[HSE06-D3//r²SCAN+rVV10] Mo(NtBu)2(NMe2)2 adsorbed on amorphous Al2O3 with 7.2 OH per nm², coverage 0.45 per nm², intact (remark: not checked against measurements; one small patch, and a learned potential made the glass; the surface is metastable, as it has a lower form; at best metastable, as a reacted form is lower in r2SCAN+rVV10; a bond of the surface opens): adsorption energy (negative if bound) = -1.78 eV
[transition-state theory on RPBE with r²SCAN+rVV10's prefactor] single Co atom adsorbed on the Cu(111) surface at a biaxial tensile strain of 3% (remark: not checked against measurements; only a scale, as the barrier is under 3 kT): surface-diffusion hop rate per path, lowest-barrier direction, 25 °C = 3.7e+11 s⁻¹, surface-diffusion hop rate per path, lowest-barrier direction, 100 °C = 5.3e+11 s⁻¹, surface-diffusion hop rate per path, lowest-barrier direction, 250 °C = 8e+11 s⁻¹, surface-diffusion hop rate per path, lowest-barrier direction, 400 °C = 1e+12 s⁻¹
[r²SCAN+rVV10] SiF4 adsorbed on bare Ge(100), with buckled dimers (p(2×2)), coverage 0.78 per nm², intact (remark: this method missed its lab check): adsorption energy (negative if bound) = -0.31 eV
[ωB97M-V//ωB97X-D3(BJ)] gaseous InMe2(SiCl3), name: dimethyl(trichlorosilyl)indium: r_rms (ionized orbital, vertical ionization) = 2.4 angstrom
[PBEsol] tungsten impurity at the CSL Σ5 (310)[001] symmetric tilt boundary in fcc rhodium, one solute atom per 0.91 nm² (remark: the same calculation in r2SCAN missed its lab check): E_seg at the most favorable segregation site, relative to a substitutional site in bulk Rh (negative if bound) = -0.22 eV
[one-shot HSE06 on r²SCAN+rVV10 orbitals and geometries] a free-standing (111) film of 2 cation layers cut from monoclinic (P21/c) Hf0.5Zr0.5O2, Hf and Zr in alternate planes, with 4 × (O replaced by 2 F) on each face per 49 Å² cell (remark: not checked against measurements; it may have no barrier to the lower form; only metastable): surface energy γ (mean of both faces, relative to the crystal and free HF and H2O at 0 K) = -0.69 J/m², energy measured from bulk monoclinic (P21/c) and reservoirs of free HF and H₂O at 0 K = -523.8 meV per cation, reaction energy ΔEr of the pristine film with HF, releasing H₂O, per O replaced by 2 F (negative if favourable) = -1.495 eV, ionisation potential shift relative to the clean slab (measured from the bulk valence band maximum, averaged over the two faces) = 2.81 eV
[LAK on r²SCAN geometries] amorphous Ga-Zn oxide (Ga:Zn = 1:1), O vacancy (charge +1) (remark: not checked against measurements; a learned potential made the glass; such forms are almost never the stable ones; some sites may ionize in a larger cell; some sites aren't minima in HSE06): standard deviation of the full EPR spectrum due to In, Ga and H hyperfine coupling, averaged over 36 sites = 67.4 mT, σ of the entire EPR pattern (In, Ga and H hfs), min of 36 sites = 2.1 mT, largest overall EPR linewidth (standard deviation) from In, Ga and H hyperfine interactions across 36 sites = 175.2 mT, 1σ scatter over 36 sites in the square root of the second central moment of the full ESR spectrum from In, Ga and H hyperfine splittings = 45.1 mT
[harmonic transition-state theory on RPBE//rev-vdW-DF2] reaction C2H2* → 2 CH* on Si-terminated hexagonal MoSi2(10-11) (remark: a much lower path may exist): log10 of the forward rate constant in s⁻¹ at 200 °C = -3.5, log10 of the forward rate constant in s⁻¹ at 300 °C = -0.5, log10 of the forward rate constant in s⁻¹ at 400 °C = 1.6, log10(k_rev/s⁻¹) at 300 °C, per site at unit coverages = 0.9, log10 of the reaction probability per gas-surface collision at 300 °C = -0.6
[PBEsol ΔSCF on r²SCAN+rVV10 geometries] hydroxylated monoclinic HfO₂ (1̄11) facet with 2.3 terminal OH and 2.3 μ-OH groups per nm², C atom (bonded to 3 H and Si; one of 3 alike) of intact adsorbed SiMe3(OMe), coverage 0.76 per nm² (remark: its lab check passed, but had no case like this; at best metastable, as a reacted form is lower): carbon 1s ionisation energy referred to the adsorbate-free surface's vacuum level after calibration against a single measured line = 289.87 eV
[r²SCAN+rVV10] HfO₂ in the orthorhombic Pbcn structure with 12.5% Y and 12.5% Nb substitution on the cation sublattice, stress-free, one quasi-random Hf24Y4Nb4O64 cell (remark: not checked against measurements): pseudocubic short-axis length = 4.944 angstrom, second-longest pseudocubic lattice parameter = 5.209 angstrom, longest pseudocubic lattice parameter = 5.701 angstrom
[PBEsol with a finer k-mesh on r²SCAN+rVV10 geometries] wurtzite-phase Al₀.₆₇Sc₀.₃₃N(0001) layer between two platinum (111) contacts held at the same potential, 8 cation planes thick, ordered alloy with zigzag chains of the rarer cation, at +2% biaxial strain, fcc Pt strained to fit the film, abrupt single-domain model (remark: the same calculation in r2SCAN+rVV10 missed its lab check; includes any change in the interface's bonding): ferroelectric modulation of the electron barrier height (polarisation away from minus towards the electrode) = -0.10 eV
[transition-state theory on HSE06-D3(BJ)//r²SCAN+rVV10] OH-terminated amorphous Ta₂O₅ (4.7 OH nm⁻²), reaction C4H9S* + H2O → BuSH + OH* at a full inhibitor layer of butanethiol (bound by BuSH + OH* → C4H9S* + H2O; 3.1 per nm²), 1.27 nm² cell, gas at 10 Pa (remark: r2SCAN+rVV10 missed its lab check on layers' densities and losses; one patch of a glass that a learned potential made; the slab has a lower form): Arrhenius activation energy of the reaction from the adsorbed state at 250 °C = 0.57 eV, log10 of the first-order rate constant for reaction of the adsorbed species, in s⁻¹, at 250 °C = 7.5, log10 of the reverse rate constant in s⁻¹ at 250 °C = 8.5, activation energy from the local Arrhenius slope for gaseous product desorption at 250 °C = 0.72 eV, log10 of the rate coefficient for desorption of the gaseous product in s⁻¹ at 250 °C = 11.3, log10 of the reactive sticking coefficient at 250 °C = -2.5
[ωB97M-V/SMD//B3LYP-D4 with no outer waters] [Zr(C₃H₆NO₂)(OH)₃(H₂O)] dissolved in water, distorted octahedral, singlet, ligand bound by 1 amine N and 1 carboxyl O; ligand, in any protonation state: L-alaninate: highest occupied molecular orbital (HOMO) energy = -10.199 eV, lowest unoccupied molecular orbital (LUMO) energy (state may be diffuse) = 0.626 eV, solvation energy ΔE_solv in implicit solvent = -170.9 kJ/mol, μ = 12.47 D
[RPA+rSE@PBEsol//r²SCAN+rVV10] SiMe3(OMe) adsorbed on Si(100)-(2×1), with one H on each dimer atom, coverage 0.85 per nm², intact (remark: not checked against measurements): adsorption energy (negative if bound) = -0.34 eV
[rev-vdW-DF2] CH3CCHCCH2 adsorbed on Al-terminated RuAl(100): q_Bader(ads) = -1.57 e, work function change upon adsorption at one adsorbate per 1.07 nm² = 0.65 eV, largest harmonic frequency of the adsorbed species = 3017 cm⁻¹
[LAK on r²SCAN geometries] amorphous indium zinc oxide with an atomic In:Zn ratio of 1:2, Zn atom (neighbours O at 1.91, 1.97 and 2.00 Å; H at 1.64 Å; nearest metal Zn at 2.72 Å; 1.64 Å from the defect) at an O vacancy holding one H (charge 0; as H on metal; the missing O was bonded to 1 In and 3 Zn; nearest metals Zn at 2.0 Å, Zn at 2.2 Å, Zn at 2.3 Å, In at 2.4 Å and Zn at 2.7 Å) (remark: not checked against measurements; a learned potential made the glass; it may ionize in a larger cell; the isotropic part lacks core polarization; this form is never the stable one in HSE06): isotropic HFCC of ⁶⁷Zn = 12.2 MHz, principal ⁶⁷Zn HFCC (smallest in magnitude) = 11.0 MHz, intermediate-magnitude principal value of the ⁶⁷Zn hyperfine tensor = 11.3 MHz, principal value of A(⁶⁷Zn) with the largest magnitude = 14.4 MHz
[PBEsol + Boltzmann transport with a constant mean free path] ScRhGe [P-62m], r2SCAN structure (remark: the same calculation in r2SCAN missed its lab check; the mean Hall coefficient's sign depends on the scattering that is assumed; so anisotropic that a polycrystal's value can lie far from the mean): low-field ordinary Hall constant at 295 K for a field applied along the a direction (positive if hole-like) = 6.49 ×10⁻¹⁰ m³/C, low-field ordinary Hall coefficient RH at 295 K for B ∥ c = -46.4 ×10⁻¹⁰ m³/C, directionally averaged low-field Hall coefficient R0 at T = 295 K = -11.1 ×10⁻¹⁰ m³/C
[transition-state theory on optB88-vdW//r²SCAN+rVV10] hydroxylated ZrO₂(1̄11) in the monoclinic phase, with 4.5 bridging OH/nm², reaction HfCpCl3 → Hf(C5H5)Cl2* + Cl* (HfCpCl3 = trichloro(cyclopentadienyl)hafnium), 1.33 nm² cell, gas at 10 Pa (remark: r2SCAN+rVV10 missed its lab check on sticking probabilities; includes a rearrangement of the surface; the product can fall back, so it assumes a further step that takes 1 s): log₁₀ of the net reaction rate per surface site (s⁻¹) at 150 °C, side reactions ignored = 1.6, log₁₀ of the net reaction rate per surface site (s⁻¹) at 250 °C, side reactions ignored = 1.2, log₁₀ of the net reaction rate per surface site (s⁻¹) at 350 °C, side reactions ignored = 0.9, log₁₀ of the net reaction rate per surface site (s⁻¹) at 450 °C, side reactions ignored = 0.7
[ωB97M-V/SMD//B3LYP-D4 with no outer waters] complexation equilibrium [Zn(H₃SiO₄)(H₂O)₅]⁺ + H₃SiO₄⁻ ⇄ [Zn(H₃SiO₄)₂(H₂O)₃] + 2 H₂O in water, ligand, in any protonation state: silicate (remark: this method missed its lab check; the method's mean absolute error on like measurements is 8.1 log units): log10 of the complex formation constant at 25 °C = 8.9, ΔG°_rxn(25 °C) = -50.7 kJ/mol
[PBEsol] Re solute at the Σ11 (332)/[11̄0] symmetrical tilt grain boundary of bcc Mo, one solute atom per 0.93 nm² (remark: only its sign in r2SCAN was checked against measurements): ΔW_sep per solute atom (Rice-Wang), as-cleaved solute site, negative for embrittlement = 0.69 eV
[r²SCAN + Boltzmann transport with a constant mean free path] SrGaGe [P6₃/mmc], r2SCAN structure (remark: this method missed its lab check; the mean Hall coefficient's sign depends on the scattering that is assumed; the bands' parts of the mean Hall coefficient nearly cancel, so unequal scattering could change even its sign): low-field ordinary Hall constant at 295 K for a field applied along the a direction (positive if hole-like) = -1.62 ×10⁻¹⁰ m³/C, low-field ordinary Hall coefficient RH at 295 K for B ∥ c = 4.52 ×10⁻¹⁰ m³/C, directionally averaged low-field Hall coefficient R0 at T = 295 K = 0.426 ×10⁻¹⁰ m³/C
[r²SCAN+rVV10] SiO₂(101) surface (α-cristobalite) bearing 4.9 OH/nm² as single silanols, reaction O-Ru(C5H5)* + H2O → O-Ru(OH)* + CpH (co-reactant's ligand exchange; following O-H* + RuCp2 → O-Ru(C5H5)* + CpH; the grafted Ru is bonded to one O and one OH of the surface), 1.63 nm² cell (remark: this method missed its lab check on barriers; a lower path may exist; a spin crossing wasn't calculated): activation energy from the adsorbed state = 1.33 eV, relative energy of the transition state (zero = separated reactants) = 0.35 eV, reverse barrier relative to an intermediate state = 0.48 eV, overall reaction barrier, maximum energy rise from any state to a subsequent state, including product desorption = 3.30 eV
[DD-PBE0] F_O defect in amorphous InGaZnO₄ with a low mass density of 4.75 g cm⁻³, at an O site originally bonded to Zn at 1.95 Å, Zn at 2.00 Å, Zn at 2.05 Å, In at 2.06 Å (remark: a learned potential made the glass; not checked against measurements; one site in one model): transition level ε(+/−) measured down from the CBM = -0.34 eV
[optB88-vdW//rev-vdW-DF2] elementary step TaI₅* + SiCl₃* → TaI₄* + SiCl₃I* on Si-terminated TaSi₂(101̄2) (remark: the same calculation in rev-vdW-DF2 missed its lab check; the barrier may be far too high, as the path may not begin at the reactant's lowest pose; only an estimate, as no saddle converged; further bonds break past the saddle): activation energy relative to the separately adsorbed reactants = 0.79 eV